First-principles data

r²SCAN+rVV10 gives Hg1 In8 Pb1 Se20 Zn5 (No. 82) a shear modulus of 19 GPa and a Young's modulus E of 49 GPa.